crystal & system & functional & remark & result \\
\hline
aqueous oxidation of the Si-Si bond of SiH(OSiH3)(SiH3)-SiH3 (a cluster model of silicon's native oxide) by H2O2 & 3 additional explicit water molecules, 1 M etchant, stepwise oxidation & LC-ωPBE-D3(BJ)/SMD//B3LYP-D4 & this method missed its lab check & ΔG$_{RC}$ relative to isolated reactants (T = 25 °C) 29.6 kJ/mol; ΔG(INT) vs. separated reactants (adduct, 25 °C) 78.5 kJ/mol; ΔG(isolated reactants → TS2) at 25 °C (Si-O formation, Si-Si and O-O cleavage and 2 H transfers in TS2) 103.3 kJ/mol; relative Gibbs energy of the post-reaction complex (25 °C, separated reactants as zero) -486.1 kJ/mol \\
hydrolytic Si–Ge cleavage facilitated by aqueous ethylenediamine in a Si(GeH$_{3}$)(OH)$_{2}$-GeH$_{3}$ cluster representing SiGe & plus 3 explicit H2O, etchant conc. 1 M, proceeding associatively & ωB97M-V/C-PCM//B3LYP-D4 & this method missed its lab check & ΔG$_{RC}$ relative to isolated reactants (T = 25 °C) 3.6 kJ/mol; free energy of TS1 (Si–O formation with H transfer) relative to the isolated reactants at 25 °C 32.4 kJ/mol; ΔG of the first intermediate (adduct) vs. separated reactants at 25 °C 14.1 kJ/mol; ΔG of the second intermediate vs. separated reactants (bond broken, new group bound to the center, 25 °C) -15.8 kJ/mol; G$_{rel}$ of the 3rd TS (H transfer, T = 25 °C, zero at separated reactants) 5.7 kJ/mol; relative Gibbs energy of the post-reaction complex (25 °C, separated reactants as zero) -88.9 kJ/mol \\
the aqueous cleavage of the Ga-O bond of Ga(OH)2(H2O)-OSn(OH)3 (a cluster model of an oxide of In, Ga, Zn or Sn, such as IGZO or ITO) by HF & 3 further explicit waters, etchant at 1 mol/L, a path on which the metal first binds the new group & r²SCAN-D4/SMD//B3LYP-D4 & this method missed its lab check; includes the metal's uptake of water; the metal may hold too few waters; forms with a further bridge, which can be much lower, were left out & ΔG$_{RC}$ relative to isolated reactants (T = 25 °C) -41.7 kJ/mol; free energy of TS1 (Ga–F formation with H transfer) relative to the isolated reactants at 25 °C -23.9 kJ/mol; Gibbs free energy change from the separated reactants to the bond-intact intermediate bearing a new non-water ligand on the metal center at 25 °C -90.1 kJ/mol; G(TS2) − G(separated reactants) for the Ga–O bond-breaking step at 25 °C -46.0 kJ/mol; relative Gibbs energy of the post-reaction complex (25 °C, separated reactants as zero) -57.9 kJ/mol \\
aqueous Si-Si cleavage reaction between NH$_{3}$ and the Si(SiH$_{3}$)(OH)$_{2}$-SiH$_{3}$ cluster model of silicon & plus 3 explicit H2O, etchant conc. 1 M, proceeding associatively & ωB97M-V/C-PCM//B3LYP-D4 & this method missed its lab check & ΔG$_{RC}$ relative to isolated reactants (T = 25 °C) 17.3 kJ/mol; ΔG$_{TS1}$ relative to the sum of the isolated reactants (Si–N bond making, T = 25 °C) 49.5 kJ/mol; ΔG of the first intermediate (adduct) vs. separated reactants at 25 °C 49.9 kJ/mol; ΔG(TS2, Si–Si cleavage) vs. separated reactants at 25 °C 93.5 kJ/mol; ΔG of the second intermediate vs. separated reactants (bond broken, new group bound to the center, 25 °C) 85.7 kJ/mol; G$_{rel}$ of the 3rd TS (H transfer, T = 25 °C, zero at separated reactants) 89.6 kJ/mol \\
aqueous Ge–Ge bond scission in the Ge model cluster Ge(GeH$_{3}$)(OH)$_{2}$–GeH$_{3}$ by HCl & extra explicit H2O: 3, etchant: 1 mol/L, preassociated, pathway: direct, no adduct & r²SCAN-D4/SMD//B3LYP-D4 & this method missed its lab check & ΔG$_{RC}$ relative to isolated reactants (T = 25 °C) 4.7 kJ/mol; G(TS1) − G(separated reactants) for Ge-Cl formation and Ge-Ge cleavage at 25 °C 123.7 kJ/mol; intermediate free energy referenced to the free reactants (bond broken, entering group bonded to the centre, 25 °C) 115.0 kJ/mol; relative Gibbs energy of the post-reaction complex (25 °C, separated reactants as zero) -4.0 kJ/mol \\
W–O bond cleavage in WO$_{2}$(OH)-OWO$_{2}$OH (a cluster model of WO$_{3}$) by HBr in aqueous solution & 3 additional explicit water molecules, 1 M preassociated etchant, incoming ligand binds to the metal first & ωB97M-V/C-PCM//B3LYP-D4 & this method missed its lab check; includes the metal's uptake of water; the metal may hold too few waters; forms with a further bridge, which can be much lower, were left out & ΔG$_{RC}$ relative to isolated reactants (T = 25 °C) -38.0 kJ/mol; ΔG$_{TS1}$ relative to the sum of the isolated reactants (W–Br bond making, T = 25 °C) 6.6 kJ/mol; Gibbs free energy change from the separated reactants to the bond-intact intermediate bearing a new non-water ligand on the metal center at 25 °C -61.0 kJ/mol; G(TS2) − G(separated reactants) for the W–O bond-breaking step at 25 °C -19.7 kJ/mol; relative Gibbs energy of the post-reaction complex (25 °C, separated reactants as zero) -39.8 kJ/mol \\
aqueous cleavage of the Si-C bond of Si(OH)3-CH2OH (a cluster model of a low-k film, as made or after a plasma) by F⁻ & plus 3 explicit H2O, etchant conc. 1 M, proceeding associatively & ωB97M-V/SMD//B3LYP-D4 & this method missed its lab check & ΔG$_{RC}$ relative to isolated reactants (T = 25 °C) 14.3 kJ/mol; ΔG$_{TS1}$ relative to the sum of the isolated reactants (Si–F bond making, T = 25 °C) 35.7 kJ/mol; ΔG(INT) vs. separated reactants (adduct, 25 °C) 23.5 kJ/mol; Gibbs free energy change ΔG on going from the separated reactants to the second TS (Si–C scission and hydrogen transfer) at 25 °C 139.5 kJ/mol; relative Gibbs energy of the post-reaction complex (25 °C, separated reactants as zero) -86.0 kJ/mol \\
the aqueous oxidation of the Si-Si bond of Si(OH)-Si under the dimer of a nine-atom cage cut from Si(100) and capped with H (a cluster model of silicon) by HO2⁻ & 3 further explicit waters, etchant at 1 mol/L, multistep oxidation & r²SCAN-D4/SMD//B3LYP-D4 & this method missed its lab check & ΔG$_{RC}$ relative to isolated reactants (T = 25 °C) -24.0 kJ/mol; ΔG$_{TS1}$ relative to the sum of the isolated reactants (Si–O bond making, T = 25 °C) 10.4 kJ/mol; ΔG(INT) vs. separated reactants (adduct, 25 °C) -10.8 kJ/mol; TS2 free energy relative to the sum of the isolated reactants (Si-O forms as Si-Si and O-O break with H transfer, T = 25 °C) -20.5 kJ/mol; relative Gibbs energy of the post-reaction complex (25 °C, separated reactants as zero) -511.4 kJ/mol \\
Ga–As bond oxidation in Ga(OH)$_{2}$(H$_{2}$O)-AsH$_{2}$ (GaAs cluster model) by aqueous H$_{2}$O$_{2}$ & 2 additional explicit water molecules, 1 M etchant, stepwise oxidation & ωB97M-V/C-PCM//B3LYP-D4 & this method missed its lab check; includes the metal's uptake of water; the metal may hold too few waters & ΔG$_{RC}$ relative to isolated reactants (T = 25 °C) -6.9 kJ/mol; Gibbs energy of the intermediate relative to the separated reactants (with the bond whole and no new group other than water on the metal after the oxidant has split, 25 °C) -256.2 kJ/mol; Gibbs energy of the second transition state relative to the separated reactants (Ga-O forms and Ga-As breaks, 25 °C) -247.1 kJ/mol; relative Gibbs energy of the post-reaction complex (25 °C, separated reactants as zero) -312.2 kJ/mol \\
cleavage of the Si–Si bond in the Si cluster model Si(OH)$_{3}$-SiH$_{3}$ by aqueous HF$_{2}$⁻ & plus 2 explicit H2O, etchant conc. 1 M, proceeding associatively & ωB97M-V/SMD//B3LYP-D4 & this method missed its lab check & ΔG$_{RC}$ relative to isolated reactants (T = 25 °C) 5.7 kJ/mol; ΔG$_{TS1}$ relative to the sum of the isolated reactants (Si–F bond making, T = 25 °C) 46.3 kJ/mol; ΔG(INT) vs. separated reactants (adduct, 25 °C) 25.4 kJ/mol; G(TS2) − G(separated reactants) for Si–Si cleavage with H transfer at 25 °C 49.3 kJ/mol; relative Gibbs energy of the post-reaction complex (25 °C, separated reactants as zero) -113.5 kJ/mol \\
Ga–N bond cleavage in Ga(OH)$_{2}$(H$_{2}$O)-NH$_{2}$ (a cluster model of GaN) by HF in aqueous solution & 3 additional explicit waters, etchant concentration 1 mol/L, via initial coordination of the entering group to the metal & LC-ωPBE-D3(BJ)/SMD//B3LYP-D4 & this method missed its lab check; includes the metal's uptake of water; the metal may hold too few waters & ΔG$_{RC}$ relative to isolated reactants (T = 25 °C) 16.3 kJ/mol; ΔG(separated reactants → TS1) for Ga-F formation with 3 H transfers at 25 °C 27.1 kJ/mol; Gibbs free energy change from the separated reactants to the bond-intact intermediate bearing a new non-water ligand on the metal center at 25 °C -6.1 kJ/mol; G(TS2) − G(separated reactants) for the Ga–N bond-breaking step at 25 °C 39.0 kJ/mol; relative Gibbs energy of the post-reaction complex (25 °C, separated reactants as zero) -8.9 kJ/mol \\
aqueous cleavage of the Si-H bond of Si(OSiH3)3-H (a cluster model of silicon's native oxide) by F⁻ with NH4⁺ & associative mechanism, 3 additional explicit waters, preformed etchant complex at 1 mol/L & r²SCAN-D4/SMD//B3LYP-D4 & this method missed its lab check & ΔG$_{RC}$ relative to isolated reactants (T = 25 °C) 22.5 kJ/mol; ΔG$_{TS1}$ relative to the sum of the isolated reactants (Si–F bond making, T = 25 °C) 35.1 kJ/mol; ΔG(INT) vs. separated reactants (adduct, 25 °C) 27.8 kJ/mol; relative Gibbs free energy of transition state 2 at 25 °C (Si–H bond cleavage plus 2 H transfers, separated reactants = 0) 62.7 kJ/mol; relative Gibbs energy of the post-reaction complex (25 °C, separated reactants as zero) -62.3 kJ/mol \\
aqueous oxidation of the Si-Si bond of SiF-Si at a corner of a ten-atom cage cut from silicon and capped with H, as on a (111) face (a cluster model of silicon) by H2O2 & 3 additional explicit water molecules, 1 M etchant, stepwise oxidation & r²SCAN-D4/SMD//B3LYP-D4 & this method missed its lab check & ΔG$_{RC}$ relative to isolated reactants (T = 25 °C) 28.6 kJ/mol; ΔG(INT) vs. separated reactants (adduct, 25 °C) 54.1 kJ/mol; ΔG(isolated reactants → TS2) at 25 °C (Si-O formation, Si-Si and O-O cleavage and 2 H transfers in TS2) 42.9 kJ/mol; relative Gibbs energy of the post-reaction complex (25 °C, separated reactants as zero) -465.5 kJ/mol \\
Si–Cl bond cleavage in Si(OH)$_{3}$-Cl by OH⁻ in aqueous solution & direct mechanism with no adduct intermediate, 3 additional explicit waters, etchant concentration 1 mol/L & r²SCAN-D4/SMD//B3LYP-D4 & this method missed its lab check & ΔG$_{RC}$ relative to isolated reactants (T = 25 °C) -33.9 kJ/mol; free-energy barrier from the separated reactants at 25 °C for forming Si–O and breaking Si–Cl with 2 H transfers 8.6 kJ/mol; relative Gibbs energy of the post-reaction complex (25 °C, separated reactants as zero) -119.9 kJ/mol \\
Si-N bond breaking by H2O (aqueous, Si3N4 cluster model Si(NH$_{2}$)(OH)$_{2}$-NH$_{2}$) & associative reaction in pure water with 3 more waters included explicitly & DLPNO-CCSD(T)/CBS//B3LYP-D4 plus ωB97M-V/SMD solvation & this method missed its lab check & ΔG$_{RC}$ relative to isolated reactants (T = 25 °C) 10.5 kJ/mol; ΔG$_{TS1}$ relative to the sum of the isolated reactants (Si–O bond making, T = 25 °C) 59.4 kJ/mol; ΔG of the first intermediate (adduct) vs. separated reactants at 25 °C 57.3 kJ/mol; ΔG of TS2 vs. separated reactants (H transfer, 25 °C) 65.1 kJ/mol; ΔG(separated reactants → adduct Int2) at 25 °C 63.6 kJ/mol; relative Gibbs energy of intermediate 3 (adduct, 25 °C, separated reactants = 0) -5.3 kJ/mol \\
InCl$_{2}$(H$_{2}$O)–AsH$_{2}$ + H2O (aqueous In–As cleavage, InAs cluster model) & hydrolysis in pure water, 3 additional explicit water molecules & PBE0-D3(BJ)/SMD//B3LYP-D4 & this method missed its lab check; includes the metal's uptake of water; the metal may hold too few waters & ΔG$_{RC}$ relative to isolated reactants (T = 25 °C) 0.9 kJ/mol; Gibbs free energy of the first transition state (H transfer) relative to the separated reactants at 25 °C 75.3 kJ/mol; G$_{rel}$ of the intermediate (bond retained, no new ligand but H₂O on the metal, T = 25 °C, isolated reactants as zero) 52.2 kJ/mol; G(TS2) − G(separated reactants) for the In–As bond-breaking step at 25 °C 64.7 kJ/mol; relative Gibbs energy of the post-reaction complex (25 °C, separated reactants as zero) 57.1 kJ/mol \\